Simulation summary

| Crystal | Space group | Theory | Remark | ΔE$_f$ [eV per atom] |
|---|---|---|---|---|
| rhombohedral Hf$_5$Al$_2$C$_3$ | R-3m | MACE-MPA-0 (machine-learned potential) | - | -0.8 |
| rhombohedral In$_4$AlAsSb$_4$ | R3m | PET-OMAD-S (machine-learned potential) | - | -0.1 |
| tetragonal AlTiTaO$_6$ | P4$_2$nm | GGA-PBEsol | - | -3.0 |
| tetragonal Os$_4$Au$_5$ | I4/mmm | r2SCAN+rVV10 | - | 0.5 |
| orthorhombic Cd$_2$HgSe$_3$ | Imm2 | r²SCAN | - | -0.6 |
| tetragonal Ba$_2$PbGeO$_6$ | P4/mmm | LDA | - | -2.3 |
| Ta4V6GeSi | P-3m1 | GGA-PBEsol | - | -0.3 |
| Ruddlesden-Popper Sr$_2$HfO$_4$ | - | HSE | - | -3.3 |
| monoclinic Sb$_2$STe$_2$ | Cm | MACE-MPA-0+D3(BJ) (machine-learned potential) | - | -0.1 |
| trigonal In$_2$Au$_2$Sn | P3m1 | SCAN | doubtful: it includes the strain energy of another functional's geometry | -0.1 |
| rhombohedral CaGeSe$_2$O$_8$ | R-3m | MACE-MPA-0 (machine-learned potential) | - | -1.2 |
| trigonal CdZn$_7$S$_8$ | P3m1 | GGA-PBEsol | - | -0.8 |